First-principles data

Compound	Space group	System	Theory	Remark	Result
NH₂/NH-terminated β-Si₃N₄(0001) (6.0 NH₂ nm⁻², 6.0 NH nm⁻²)	-	reaction N-H* + HfBr4 → N-HfBr3* + HBr (first ligand exchange), 1.50 nm² cell	transition-state theory on RPBE//r2SCAN+rVV10	r2SCAN+rVV10 missed its lab check on barriers; a lower path may exist; the products lie above the transition state	log10 of the reaction rate per free site in s⁻¹ from the gas at 1 Torr and 100 °C -15.4; log10 of the reaction rate per free site in s⁻¹ from the gas at 1 Torr and 200 °C -12.3; log10 of the reaction rate per free site in s⁻¹ from the gas at 1 Torr and 300 °C -10.3; log10 of the reaction rate per free site in s⁻¹ from the gas at 1 Torr and 400 °C -8.9
amorphous Si₂N₂O with surface coverages of 1.7 nm⁻² for NH₂, 3.4 nm⁻² for OH and 3.4 nm⁻² for NH	-	reaction O-H* + MoF6 → O-MoF5* + HF, 1.18 nm² cell	r2SCAN+rVV10	not checked against measurements; its edge-sharing tetrahedra may be unusually reactive; one patch of a glass that a learned potential made; the slab has a lower form	reaction energy before product desorption, relative to the separated reactants -1.19 eV; reaction energy from the separated reactants to the separated products -0.57 eV; product desorption energy 0.63 eV
gaseous Cr(CO)3	-	name: tricarbonylchromium	ωB97M-V//ωB97X-D3(BJ)	a ground state's spin is unsure	ground-state spin multiplicity (2S + 1) 5
reaction IrO(EtCp)* → IrO* + (EtCp)* on Ir(211)	-	-	optB88-vdW//rev-vdW-DF2	this method puts whole depositions too far uphill	reaction energy at infinite separation of the adsorbed species -0.98 eV
isolated Ir adatom on the clean, W-terminated WC(0001) surface	-	unreacted with the surface	r2SCAN+rVV10	this method missed its lab check	−E_ads, relative to the free atom (positive for stable adsorption) 7.34 eV
gaseous Ru(Me-amd)2(CO)⁻	-	rearranged, anion of: carbonylbis(N,N'-dimethylacetamidinato)ruthenium	ωB97M-V//ωB97X-D3(BJ)	-	ground-state spin multiplicity (2S + 1) 2
GaN (0001) face bearing H₂O on one in four first-layer Ga atoms and OH on all the others	-	etch step *Ga + *OH + HCl(g) → *Ga-Cl + H2O(g) (HCl turning OH into H2O), 1.05 nm² cell	r2SCAN+rVV10	other bonds change too; the polar slab has an unscreened field; the surface is metastable, as it has a lower form	zero-point contribution to the reaction energy with reactants and products both at infinite separation 0.05 eV
low-density amorphous structure of InGaZnO₄ at 5.24 grams per cubic centimetre	-	O vacancy holding one H (charge 0; as H on metal; the missing O was bonded to 2 In and 2 Zn; nearest metals In at 2.1 Å, Zn at 2.4 Å, In at 2.4 Å, Zn at 2.6 Å and Ga at 4.1 Å)	DFT-r2SCAN	not checked against measurements; a learned potential made the glass; this form is never the stable one in HSE06	overall ESR hyperfine broadening from In, Ga and H nuclei (standard deviation σ) 553.7 mT; overall ESR hyperfine broadening from In, Ga and H nuclei (standard deviation σ, single dominant nucleus excluded) 90.1 mT; normalized participation ratio of the spin density (~170-atom cell) 0.040
antiparallel bilayer of GaSe in AbbA BaaB stacking	-	sites lettered from the bottom, anions in capitals	r2SCAN+rVV10	not checked against measurements	VBM relative to the vacuum level above (at 0.14 of the way from Γ to K) -5.745 eV; fraction of the VBM state localized on layer 1 from the bottom 50 %; fraction of the VBM state localized on layer 2 from the bottom 50 %; E_CBM at Γ w.r.t. the vacuum above the top surface -3.681 eV; proportion of the conduction-band-edge state localised in layer 1 from the bottom 50 %; proportion of the conduction-band-edge state localised in layer 2 from the bottom 50 %
CH₃C(CH₃)OH(a) → CH₃C(CH₃)O(a) + H(a) on the Ni(111) facet	-	-	harmonic transition-state theory on RPBE//rev-vdW-DF2	-	log₁₀ of the forward rate constant kf (s⁻¹) at 200 °C 7.4; log₁₀ of the forward rate constant kf (s⁻¹) at 300 °C 8.4; log₁₀ of the forward rate constant kf (s⁻¹) at 400 °C 9.1; lg(k_rev/s⁻¹) at 300 °C, site-normalised, unit coverages 4.0
splitting of Al(CH₃)₂* into co-products Al(CH₃)* and CH₃* on the (10-11) face of ruthenium	-	-	r2SCAN+rVV10//rev-vdW-DF2	this method puts whole depositions too far uphill	reaction energy at infinite separation of the adsorbed species -1.00 eV
NiCp2 adsorbed on Si-terminated NiSi2(111)	-	-	optB88-vdW//rev-vdW-DF2	the same calculation in rev-vdW-DF2 missed its lab check on binding energies	adsorption Gibbs free energy ΔG_ads(T, p) at T = 200 °C and p = 10 Pa, harmonic approximation 0.22 eV; adsorption Gibbs free energy ΔG_ads(T, p) at T = 300 °C and p = 10 Pa, harmonic approximation 0.51 eV; adsorption Gibbs free energy ΔG_ads(T, p) at T = 400 °C and p = 10 Pa, harmonic approximation 0.81 eV
clean (100) surface of NiO	-	etch step CHF3(g) → CHF2 (near the surface, with no covalent bond to it) + F (on 1 Ni) (CHF3 breaking its C-F bond), 1.38 nm² cell	RPBE//r2SCAN+rVV10	not checked against measurements; its electronic state is in doubt; no Hubbard U	reaction energy ΔEr from the isolated reactants to the product 2.17 eV
gaseous n-C3F7	-	name: heptafluoropropyl radical	r2SCAN-D4//ωB97X-D3(BJ)	this method's mean absolute error is over its lab check's limit	EA (adiabatic) 1.74 eV
Hf₀.₅Zr₀.₅O₂ (polar orthorhombic Pca2₁) doped with Gd on 12.5% of the cation sublattice and charge-balanced by vacancies on 3.12% of O sites	-	(111) film at 0% biaxial strain, one quasi-random Hf14Zr14Gd4O62 cell, single domain, axis 1 the long one and 3 along the polarization as counted from fluorite	DFT (LDA)	not checked against measurements	effective piezoelectric coefficient d33,f of a clamped film along the film normal 1.48 pm/V
amorphous In-Ga-Zn-O (In:Ga:Zn = 2:2:1)	-	O atom (of a hydroxyl; neighbours Ga at 1.96 Å (which has 5 O), In at 2.37 Å (5 O), In at 2.40 Å (6 O); H at 0.976 Å; 0.98 Å from the defect) at interstitial H (charge +1; as a hydroxyl; nearest metals Ga at 2.4 Å, In at 2.6 Å, In at 2.7 Å, In at 3.0 Å and Ga at 3.3 Å)	HSE06 ΔSCF on r2SCAN geometries	a learned potential made the glass; includes a lasting rearrangement of the glass; without the cell's charged background, about 0.2 eV higher per unit of positive charge	ΔEB(O 1s) with respect to the pristine-film O average 1.86 eV
clean (10-10) surface of AlN	-	F atom (bonded to W, and to Al of the surface; one of 3 alike) of intact adsorbed WF6, coverage 1.08 per nm²	r2SCAN+rVV10	partly dissociated, with a bond stretched by over 18%; at best metastable, as a reacted form is lower	F-W bond distance 2.20 Å; length of the F-Al bond to the substrate 1.82 Å; vertical offset Δz from the highest non-H atom of the pre-adsorption surface 1.5 Å
HfO₂ in space group Pca2₁ (No. 29)	-	(101) film at -1% biaxial strain, single domain, axis 1 the long one and 3 along the polarization as counted from fluorite	DFT-r2SCAN	not checked against measurements	effective piezoelectric coefficient d33,f of a clamped film along the film normal -4.50 pm/V
octafluorocyclobutane adsorbed on bare Si0.5Ge0.5(100), with buckled dimers (p(2×2))	-	coverage 0.82 per nm², intact	r2SCAN+rVV10	one random arrangement of the alloy	deformation energy of the surface 0.00 eV; adsorbate contribution to the deformation energy 0.00 eV; interaction energy between the deformed adsorbate and the deformed surface -0.42 eV; nonlocal vdW term of the adsorption energy -0.31 eV
aqueous-phase oxidation of SiH₂(SiH₃)-SiH₃ (a model cluster for silicon) by ClO⁻ at the Si-Si bond	-	3 further explicit waters, etchant at 1 mol/L, multistep oxidation	LC-ωPBE-D3(BJ)/SMD//B3LYP-D4	this method missed its lab check; the change with temperature is unreliable	log10 of the pseudo-first-order Eyring rate constant per bond in s⁻¹ at 80 °C and 1 mol/L etchant -0.6
the gas-phase dissociation CF3SF5⁻ → SF5CF2⁻ (as loosely held pieces) + F	-	parent molecule: trifluoromethylsulfur pentafluoride	ωB97M-V//ωB97X-D3(BJ)	not checked against measurements	dissociation energy at 0 K 3.57 eV
titanium–bismuth neutral-atom pair in isolation	-	lowest electronic state found, spin-unrestricted	scalar-relativistic r2SCAN	-	net unpaired electron count at an internuclear distance of 0.7 Å 1; net unpaired electron count at an internuclear distance of 0.8 Å 1; net unpaired electron count at an internuclear distance of 0.9 Å 1; net unpaired electron count at an internuclear distance of 1 Å 1; net unpaired electron count at an internuclear distance of 1.1 Å 1; net unpaired electron count at an internuclear distance of 1.2 Å 3
solution-phase equilibrium C₆H₄N₃⁻ + [Pt(H₂O)₄]²⁺ ⇌ [Pt(C₆H₅N₃)(OH)(H₂O)₂]⁺ + H₂O (solvent: water)	-	ligand, in any protonation state: benzotriazole	LC-ωPBE-D3(BJ)/SMD//B3LYP-D4 with no outer waters	the same calculation in ωB97M-V/SMD missed its lab check; the method's mean absolute error on like measurements is 8.8 log units	common logarithm of the equilibrium binding constant at 25 °C 27.0
α-quartz silica	P3₂21	N at the O position next to the Cu interstitial, charge +2, spin 1, about C1 symmetry, nucleus: Si with 3 O at 1.57 to 1.64 Å and 1 N at 1.77 Å, 1.77 Å from the atom with the most spin, mean of 2 alike	r2SCAN on HSE06 geometries	the isotropic part lacks core polarization	isotropic HFCC of ²⁹Si 17.4 MHz; anisotropic ²⁹Si hyperfine constant b (A∥ = a + 2b) -0.40 MHz
Si(100)-(2×1) with H-Si-Si-H surface dimers (one H per dimer atom)	-	reaction RuCpEt(CO)2 → Ru(C5H5)(CO)2* + Et* (opening one of the surface's Si-Si bonds; RuCpEt(CO)2 = dicarbonyl(cyclopentadienyl)(ethyl)ruthenium), 1.18 nm² cell, gas at 10 Pa	transition-state theory on optB88-vdW//r2SCAN+rVV10	r2SCAN+rVV10 missed its lab check on sticking probabilities; with estimated vibrations	log10(net TOF / s⁻¹) at 150 °C, without competing reactions -17.9; log10(net TOF / s⁻¹) at 250 °C, without competing reactions -14.5; log10(net TOF / s⁻¹) at 350 °C, without competing reactions -12.2; log10(net TOF / s⁻¹) at 450 °C, without competing reactions -10.6
clean Mo(110) vs. amorphous HfO₂ with 6.7 OH/nm²	-	initial uptake of tetrakis(dimethylamido)hafnium with no inhibitor, precursor at 10 Pa	transition-state theory on optB88-vdW//r2SCAN+rVV10 (no better than guessing on published processes)	r2SCAN+rVV10 missed its lab check on sticking probabilities; first steps on ideal surfaces, not a film's selectivity; one patch of a glass that a learned potential made; this approach missed its lab check on selectivity; uptake on Mo(110) may be too high	log10 of the relative uptake rate on Mo(110) versus HfO₂ at 150 °C 0.0; log10 of the relative uptake rate on Mo(110) versus HfO₂ at 250 °C 0.0; log10 of the relative uptake rate on Mo(110) versus HfO₂ at 350 °C 0.0
gas-phase insertion pathway from TaI₅ + SiF₂ to Ta(SiF₂I)I₄	-	-	ωB97X-D3(BJ)	-	internuclear separation of the reacting Ta–I bond in the first reactant 2.61 Å; Mayer bond order of the reacting Ta-I bond in the first reactant 1.26; Hirshfeld partial charge on the Ta atom of the first reactant 0.34 e
tetragonal Pd₂YO₄	I4₁/a	r2SCAN structure	r2SCAN with spin–orbit coupling	-	average Fermi velocity 3.98 ×10⁵ m/s
gas-phase reaction Al(CH3)2Br → Al(CH2)Br + CH4	-	-	PBE0-D3(BJ)	not checked against measurements	ΔrH(298 K) 292.2 kJ mol⁻¹; molar reaction entropy at 298 K, 1 bar 123 J/(mol K)
isolated Mg adatom on an unsupported hBN monolayer	-	-	DFT-HSE06	the conduction band edge is a weakly bound state; such values missed their lab check	(+/0) defect level below the bottom of the conduction band 4.54 eV
HfSiO4	I41/amd	B on Si's site next to interstitial H, in its lowest form at each charge	DFT-r2SCAN	the supercell may bias an open shell's anisotropy; not checked against measurements	slope of defect formation energy vs. (001) biaxial tensile strain, charge state +1, Fermi level at VBM 18 meV/%; rate of change of the formation energy with uniaxial-stress tensile strain along [100], q = +1, Fermi energy at the valence band edge, lowest value over orientations -28 meV/%; maximum strain derivative of the defect formation energy over orientations, uniaxial tension along [100], charge state +1, Fermi level at the VBM 44 meV/%
Ce-doped o-ZrO₂ (Pca2₁) at 12.5% of the cation sites, with the dopants layered in successive adjacent cation planes perpendicular to a	-	stress-free, Zr28Ce4O64 cell, uniform polarization reversal with the polar and spacer layers swapping roles	r2SCAN+rVV10	this method missed its lab check; real films switch at far lower fields	forward intrinsic coercive field (maximum-slope estimate from the switching path) 7.3 MV/cm; intrinsic coercive field from the maximum slope of the switching path, backward 7.4 MV/cm